First-principles data

Within transition-state theory on r²SCAN+rVV10, bis(cyclopentadienyl)ruthenium adsorbed on amorphous Al2O3 bearing 7.2 fluorine atoms per square nanometer (1.11 nm² supercell, gas pressure 10 Pa) (remark: not checked against measurements; one patch of a glass that a learned potential made; the slab has a lower form) is found to have a log10 of the equilibrium fractional coverage by the intact molecule, ignoring reactions (250 °C) of -3.7.